First-principles data

PBEsol Born charges run on Ge(110) slab with H atoms on the remaining surface sites, cell's unreacted Ge-H bonds (9, held in place) around the step SiH2Cl2(g) → SiHCl2* + H* (at two bonded surface atoms (bare Ge and bare Ge)), 1.4 nm² per periodic cell (remark: not checked against measurements; the product may have lower forms; rough, from few k-points) finished: post-reaction IR intensity summed over their stretching modes, with the field perpendicular to the surface = 101 km/mol
PBEsol Born charges run on H/Si(001)-(2×1), cell's unreacted Si-H bonds (14, held in place) around the step BH3(g) + H* → BH2* + H2(g) (at a surface Ge atom next to Ge), 2.4 nm² per periodic cell (remark: not checked against measurements; the product may have lower forms; rough, from few k-points) finished: post-reaction IR intensity summed over their stretching modes, with the field perpendicular to the surface = 166 km/mol